{"formula": "teepleite (BClH₄Na₂O₄)", "case": "evaluated at temperature T = 300 K", "xc": "r2SCAN", "heat-capacity-weighted anharmonic linewidth-to-frequency ratio in percent": 2.5}
{"formula": "juangodoyite C₂CuNa₂O₆", "case": "evaluated at temperature T = 300 K", "xc": "r2SCAN", "heat-capacity-weighted anharmonic linewidth-to-frequency ratio in percent": 4.1}
{"formula": "botallackite (ClCu₂H₃O₃)", "case": "evaluated at temperature T = 300 K", "xc": "r²SCAN+rVV10", "heat-capacity-weighted anharmonic linewidth-to-frequency ratio in percent": 2.1}
{"formula": "KNa2YSi6O15", "sg": "Imma", "case": "at 300 K", "xc": "r2SCAN", "heat-capacity-weighted anharmonic linewidth-to-frequency ratio in percent": 2.3}
{"formula": "Zn3(AsO4)2·4H2O", "sg": "P-1", "case": "at 300 K", "xc": "r2SCAN", "heat-capacity-weighted anharmonic linewidth-to-frequency ratio in percent": 3.6}
{"formula": "Na2SrV4O12", "sg": "P4/nbm", "case": "at 300 K", "xc": "r2SCAN", "heat-capacity-weighted anharmonic linewidth-to-frequency ratio in percent": 3.3}
{"formula": "Er(OH)2Cl", "sg": "P21/m", "case": "at 300 K", "xc": "r²SCAN+rVV10", "heat-capacity-weighted anharmonic linewidth-to-frequency ratio in percent": 1.8}
{"formula": "triclinic Na₂O₇S₂", "sg": "P1̄, #2", "case": "evaluated at temperature T = 300 K", "xc": "r2SCAN", "heat-capacity-weighted anharmonic linewidth-to-frequency ratio in percent": 6.0}
{"formula": "cubic C₂ClMgNa₃O₆", "sg": "Fd3̄, #203", "case": "evaluated at temperature T = 300 K", "xc": "r2SCAN", "heat-capacity-weighted anharmonic linewidth-to-frequency ratio in percent": 3.1}
{"formula": "monoclinic Ca₂(C₂O₄)Cl₂·2H₂O", "sg": "C2/m, #12", "case": "evaluated at temperature T = 300 K", "xc": "r2SCAN", "heat-capacity-weighted anharmonic linewidth-to-frequency ratio in percent": 2.3}
{"formula": "monoclinic CoNiO₁₂P₄", "sg": "C2/c, #15", "case": "evaluated at temperature T = 300 K", "xc": "r²SCAN+U", "heat-capacity-weighted anharmonic linewidth-to-frequency ratio in percent": 2.1}
{"formula": "trigonal CsO₈S₂V", "sg": "P3̄, #147", "case": "evaluated at temperature T = 600 K", "xc": "r²SCAN+U", "heat-capacity-weighted anharmonic linewidth-to-frequency ratio in percent": 4.9}